compound & symmetry & case & theory & remark & result \\
\hline
Pd3Sn intermetallic & I4/mmm, no. 139 & - & r²SCAN & - & DOS within ~0.2 eV of EF 0.326 states/eV per atom; average vF 8.501 10⁵ m/s; direction-averaged Drude plasma frequency 6.405 eV; in-plane Drude plasma frequency 5.702 eV; c-axis unscreened plasma energy 7.619 eV; mean ρ0 × λ over crystal directions 11.00 10⁻¹⁶ Ω m² \\
niobium tungsten vanadium carbide (NbWVC3) & Amm2, no. 38 & - & LAK & - & DOS within ~0.2 eV of EF 0.630 states/eV per atom \\
Ti4RuAlC2 & P-6m2 & on the lattice of Zr4RuAlC2 & r²SCAN & - & DOS within ~0.2 eV of EF 0.690 states/eV per atom \\
Zr8MgAl & P4/m & - & DFT-LDA & - & DOS within ~0.2 eV of EF 1.056 states/eV per atom \\
tin lead silicide (Sn2PbSi5) & P-42m, no. 111 & -2.25% strain applied along the [001] axis & PBEsol+SOC & - & DOS within ~0.2 eV of EF 0.034 states/eV per atom \\
tantalum niobium titanium nitride (Ta2NbTiN4) & Pmm2, no. 25 & - & r²SCAN+SOC & - & DOS within ~0.2 eV of EF 0.454 states/eV per atom \\
zirconium monogermanide & Cmcm, no. 63 & - & DFT-LDA & - & DOS within ~0.2 eV of EF 0.318 states/eV per atom; average vF 4.410 10⁵ m/s \\
iron iridium germanide (FeIr4Ge3) & P4/mmm, no. 123 & - & rev-vdW-DF2 & - & DOS within ~0.2 eV of EF 0.923 states/eV per atom; spin polarisation near the Fermi level -33.58 %; maximum spin magnetic moment on a single atom 2.795 μ_B \\
BaCu2 intermetallic & P6/mmm, no. 191 & - & r²SCAN & - & DOS within ~0.2 eV of EF 0.422 states/eV per atom; average vF 5.340 10⁵ m/s \\
LaAg2Al3 intermetallic & P6/mmm, no. 191 & - & DFT-LDA & - & DOS within ~0.2 eV of EF 0.292 states/eV per atom \\
Zr6Si2Al & P-62m, no. 189 & keeping the Zr6Ga2Al lattice & HSE & - & DOS within ~0.2 eV of EF 0.623 states/eV per atom \\
nickel telluride (Ni2Te) & Cmcm, no. 63 & - & HSEsol & - & DOS within ~0.2 eV of EF 0.561 states/eV per atom \\
RhSn2 & Fm-3m & -2% biaxial strain in the (001) plane & r²SCAN & - & DOS within ~0.2 eV of EF 0.351 states/eV per atom; average vF 8.826 10⁵ m/s; E_strain 7.824 meV/atom; average in-plane stress (tensile positive) -3.115 GPa \\
iron gallium selenide (FeGa2Se4) & P-42m, no. 111 & - & DFT-LDA & not the ground state & DOS within ~0.2 eV of EF 0.357 states/eV per atom; spin polarisation near the Fermi level -99.70 %; maximum spin magnetic moment on a single atom 3.349 μ_B \\
Hg2Li2PSb & R3m, no. 160 & -1.5% strain applied along the [1-100] axis & GGA-PBEsol & - & DOS within ~0.2 eV of EF 0.099 states/eV per atom; E_strain 0.800 meV/atom; axial stress under uniaxial loading (tensile positive) -0.798 GPa \\
SrTiPt2Ga & I-4m2 & -1.5% biaxial strain in the (001) plane, other dimensions held & r²SCAN & - & DOS within ~0.2 eV of EF 0.903 states/eV per atom; E_strain 6.532 meV/atom; average in-plane stress (tensile positive) -3.631 GPa \\